[r²SCAN shifted to the HSE06 gap] RbBe2(BO3)F2 (R-3c): ordinary index no at 589 nm (E ⊥ c) = 1.49, refractive index n in the crystallographic c direction at λ = 589 nm = 1.45
[r2SCAN] BiAuNb (I4/mmm): absolute value of eQV_zz/h at the bismuth nucleus = 273 MHz, Bi NQR frequency ν_NQR (highest line) = 45.4 MHz
[r2SCAN] NiCo3Mn4 (P4/mmm): interband contribution to ε2 at 3 eV = 22, interband contribution to ε2 at 5 eV = 7.1
[r²SCAN+rVV10] C12H32Cl2MgN4O6 (P-1): mean Bader basin volume V_Bader of N = 11.0 Å3, mean Bader basin volume V_Bader of H = 5.7 Å3, mean Bader basin volume V_Bader of Mg = 4.6 Å3, mean Bader basin volume V_Bader of C = 8.4 Å3, mean Bader basin volume V_Bader of O = 16.5 Å3, mean Bader basin volume V_Bader of Cl = 36.2 Å3
[r2SCAN] InAgPtBa (R3m): G = 21.1 GPa, Young's modulus (Y) = 55.9 GPa, Poisson's ratio σ = 0.33, volumetric mass density = 8.50 g/cm³, inverse volume compressibility = 50.5 GPa, universal anisotropy = 0.72
[r2SCAN] AuPt6Fe (P4/mmm): ΔEf = -0.14 eV atom⁻¹
[r²SCAN+U shifted to the HSE06 gap] Ca2TiTaO6 (C2/m): refractive index along a* (λ = 589 nm) = 2.14, refractive index for 589 nm light polarised at an angle of 28° to the b-axis = 2.38, refractive index at 589 nm at 28° to the c axis = 2.39
[r2SCAN] Y4In (I4/m): shortest Y–Y bond length = 3.38 Å, nearest-neighbour Y–In distance = 3.45 Å
[r²SCAN+rVV10] C3H6N8Na2O4 (P-1): nearest-neighbour O–H distance = 0.97 Å, nearest-neighbour C–O distance = 1.23 Å, shortest N–N bond length = 1.31 Å, nearest-neighbour C–N distance = 1.34 Å, nearest-neighbour Na–O distance = 2.29 Å
[r²SCAN+U] CeNaCs2F6 elpasolite: cerium site moment = 0.93 μ_B
[r2SCAN] In4PdIrY2 (Amm2): ΔEf = -0.71 eV atom⁻¹
[r2SCAN] Zn4Zr (Imma): unscreened Drude plasma energy = 3.94 eV, smallest eigenvalue of the unscreened plasma frequency tensor = 3.70 eV, position of the lowest plasmon resonance = 14.35 eV, −ε′/ε″ (633 nm) = 0.14, fraction of incident sunlight absorbed by an opaque specimen = 43 %, visible light transmission (VLT) through a 10 nm film = 26 %
[HSE06] HgLiNa2F6 (P1): magnitude of the largest Hg magnetic moment within atomic spheres = 0.35 μ_B, magnitude of the largest F magnetic moment within atomic spheres = 0.17 μ_B
[r2SCAN] PtPd2Mg8 (Immm): 450 nm reflectance = 60 %, 550 nm reflectance = 61 %, 633 nm reflectance = 78 %, 650 nm reflectance = 80 %
[r²SCAN + SOC] Ca3SrSe4 (Cmmm): band gap Eg including spin-orbit coupling (r2SCAN) = 2.38 eV
[r²SCAN+U] Tl2PbV3F12 (C2/m): nearest-neighbour V–F distance = 1.88 Å, nearest-neighbour Tl–F distance = 2.52 Å, nearest-neighbour Pb–F distance = 2.54 Å
[r²SCAN+rVV10] FePS3 (P-1): ΔEf = -0.42 eV atom⁻¹
[r2SCAN] RbV3O12Se2 (P63): conduction-band effective mass = 10.00 m₀
[r²SCAN+rVV10 shifted to the HSE06 gap] C28H28CoN2O12 (P-1): optical absorption edge at 1 μm⁻¹ (direct transitions only) = 3.26 eV, calculated blueshift of the absorption onset from the bandgap = 0.01 eV, optical absorption edge at 10 μm⁻¹ (direct transitions only) = 5.05 eV, α_dir(589 nm) = 0.00 per μm, limiting efficiency of a 0.5-micrometre-thick solar cell based on the direct absorption spectrum = 1.7 %
[r2SCAN] BaCu3 (Pmmn): interband contribution to ε2 at 3 eV = 7.6, interband contribution to ε2 at 5 eV = 4.0
[r2SCAN] RuMnCaAs2 (I-4m2): Drude plasma frequency = 2.83 eV, RMS Fermi velocity = 3.50 ×10⁵ m/s, resistivity–mean free path product (ρλ) = 22.7 ×10⁻¹⁶ Ω m², lowest plasma frequency ωp = 2.36 eV, maximum Drude plasma frequency = 3.03 eV, ρ × λ (best axis) = 20.0 ×10⁻¹⁶ Ω m²
[r2SCAN] Rh9FeSc2 (P4/mmm): iron site moment = 3.38 μ_B
[r2SCAN] AlNiLu (P-62m): G = 37.6 GPa, Young's modulus (Y) = 101 GPa, Poisson's ratio σ = 0.35, volumetric mass density = 8.49 g/cm³, inverse volume compressibility = 109 GPa, universal anisotropy = 3.1
[r2SCAN] SrNi2Si2 (Cmcm): interband contribution to ε2 at 0.5 eV = 23, interband contribution to ε2 at 0.75 eV = 17, interband contribution to ε2 at 1 eV = 16, interband contribution to ε2 at 1.25 eV = 20, interband contribution to ε2 at 1.5 eV = 20, interband contribution to ε2 at 2 eV = 17